First-principles data

orthorhombic Pt<sub>10</sub>LaSr in Pmmm was studied in r2SCAN, where its d<sub>NN</sub>(Pt–Pt) equals 2.69 Å, its NN La–Pt separation equals 3.12 Å and its NN Sr–Pt separation equals 3.15 Å.
monoclinic Hg<sub>2</sub>AgBr<sub>5</sub> in Cm was studied in r2SCAN+rVV10, where its NN Hg–Br separation equals 2.57 Å and its NN Ag–Br separation equals 2.68 Å.
Within r2SCAN, CaAg2TiS4 in I-42m is found to have a NN Ti–S separation of 2.27 Å, a NN Ag–S separation of 2.55 Å and a NN Ca–S separation of 2.74 Å.
Rb4KU3O12 in Im-3m was studied in r2SCAN, where its NN U–O separation equals 1.87 Å, its NN K–O separation equals 2.55 Å and its NN Rb–O separation equals 3.13 Å.
La2Rh4Ga3Sn in P-4m2 was studied in r2SCAN, where its NN Rh–Ga separation equals 2.48 Å, its NN Rh–Sn separation equals 2.60 Å and its NN La–Rh separation equals 3.24 Å.
Within r2SCAN, monoclinic GaMn<sub>2</sub>V<sub>2</sub> in Pm is found to have a NN V–Mn separation of 2.52 Å, a d<sub>NN</sub>(V–V) of 2.55 Å, a NN V–Ga separation of 2.59 Å and a NN Mn–Ga separation of 2.60 Å.
Within r2SCAN, tetragonal AgRuZrSc in P4mm is found to have a NN Zr–Ru separation of 2.77 Å, a NN Sc–Ru separation of 2.82 Å and a NN Sc–Ag separation of 2.96 Å.
Within r2SCAN, monoclinic Rb<sub>2</sub>TeO<sub>4</sub> in C2/m is found to have a NN Te–O separation of 1.82 Å and a NN Rb–O separation of 2.83 Å.